Within rev-vdW-DF2, the band of the O-H stretch of hydrogen-bonded OH bonded to Si (one mode per cell) at the reacting site before the step O-HfCl3* + MeNH2 → O-HfCl2(NHMe)* + HCl (earlier: HfCl4 binds at O-H and loses Cl as HCl) on α-cristobalite SiO2(101) surface with 4.9 single silanol groups per nm² (1.6 nm² cell) (remark: such values missed their lab check in r2SCAN+rVV10) is found to have a harmonic frequency ω of 3487 cm^-1.